Task: estimate the HSE12s result for rhombohedral Zn5S3SeTe [R3m] (biaxially strained by +3% in the (10-10) plane, cell otherwise fixed).
Answer: calculated electronic band gap 0.88 eV

Q: What does M08-HX give for cooperite (platinum monosulfide)?
A: The calculated electronic band gap is 4.16 eV.
In experiments on it, the optical gap is 0.8 eV (tetragonal, B17, polycrystal).

Q: What does DFT (PBEsol) give for tetragonal RbK4CuO2Te [P4/mmm]?
A: The K0 is 24 GPa.

Q: What does DFT (LDA) give for monoclinic Pt3TeSSe4 [Cm]?
A: The density of states within about 0.4 eV of the Fermi energy is 0.291 states/eV per atom.

Q: What does DFT (r2SCAN) give for orthorhombic Mg5TiAl2 [C222]?
A: The density of states within about 0.4 eV of the Fermi energy is 0.496 states/eV per atom, the spin polarization ratio near the Fermi energy is -2.42 %, the highest Gamma-point phonon wavenumber of the calculated cell is 300.4 cm-1, the max. atomic spin moment ms is 1.518 μB and the Ti3Al–Mg3Al mixing energy (I4/mmm endmembers as reference) is 47.16 meV per atom.

Q: What does OFR2 give for Heusler YAg2In?
A: The ΔHf is -0.40 eV/atom.

Q: What does DFT (r2SCAN) give for half-Heusler ZrRhBi (biaxially strained by -1% in the (001) plane)?
A: The crystallographic density Dx is 10.30 g/cc, the average nearest-neighbor distance is 2.764 Å, the shortest Rh–neighbor distance in the first coordination shell is 2.764 Å, the largest Rh–ligand distance in the first coordination shell is 2.764 Å and the strain perpendicular to the (001) plane is 0.916 %.

Q: What does vdW-DF2 give for tetragonal RhCu [P4/mmm]?
A: The magnetic moment per atom is 0.37 μ_B/atom.

Q: What does DFT (PBEsol) give for rhombohedral TaNbCo3Cu [R3m]?
A: The cell volume per atom is 12.5 Å3/atom.

Q: What does DFT (r2SCAN) give for Cd3HgSeTe3 [R3m]?
A: The conduction-band effective mass is 0.05 m0.

Task: estimate the DFT (r2SCAN) result for orthorhombic Ca2Rh2Mg [Immm].
Answer: crystallographic density Dx 4.841 g/cc, average nearest-neighbor distance 2.796 Å, a 4.193 Å, b lattice parameter 5.833 Å, unit-cell edge length c 8.704 Å and average distance from the Mg site to its 4 nearest neighbors 2.635 Å

Q: What does DFT (r2SCAN) give for orthorhombic Ta4NbV2 [Cmmm]?
A: The ΔHf is 0.01 eV/atom.

Q: What does PET-OMat-S (machine-learned potential) give for tetragonal Y4Co2Pt2BC [I4/mmm] (remark: doubtful: the cell and its end members may not have kept one structure)?
A: The Y2CoPtC–Y2CoPtB mixing energy (P4/mmm endmembers as reference) is -0.462 meV per atom.

Task: estimate the MACE-MPA-0+D3(BJ) (machine-learned potential) result for tetragonal AgMn2InTe4 [I-42m] (biaxially strained by +1.5% in the (001) plane, cell otherwise fixed) (remark: without LO-TO splitting).
Answer: top zone-centre optical mode 174 cm-1

Q: What does mTASK give for tetragonal Cd4S2SeTe [P-4m2]?
A: The conduction-band effective mass is 0.18 m0.

Task: estimate the r2SCAN-L result for orthorhombic CsRbPb2Br6 [Pmn21].
Answer: conduction-band effective mass 0.70 m0